First-principles data

C3H5NSe2 [P-1] | r²SCAN+D3(BJ) | length of lattice vector a: 5.545 Å | length of lattice vector b: 6.792 Å | unit-cell edge length c: 8.141 Å | theoretical density: 2.511 g cm⁻³ | average distance from each atom to its closest neighbor: 1.239 Å